Computed values

monoclinic Na3AsF6 (C2/m, #12), compare: mixture
functional: LDA against the same mixture
energy above the competing phase assemblage in the local-density approximation: 43 meV atom⁻¹

Ba2Pd4GaSn (P2/m)
functional: r²SCAN+rVV10
computed bandgap: 0.00 eV

monoclinic FeGa2O3(PO4) (Cm, #8)
functional: r²SCAN+U
volume per atom: 11.3 Å^3/atom

orthorhombic Ti4Ni3Cu (Pmm2, #25)
functional: r2SCAN meta-GGA
highest magnetic moment on any atom: 0.18 Bohr magnetons
magnetic polarization J: 0.00 T
absolute DOS spin polarization at EF: 0.0 %
energy of the lowest non-ferromagnetic order relative to the ferromagnetic state: -4 meV per magnetic atom